First-principles data

When PtPd2Li (P4/mmm) is calculated with PET-MAD-S 1.6 (machine-learned potential), the mean atomic volume is 14.3 A^3/atom.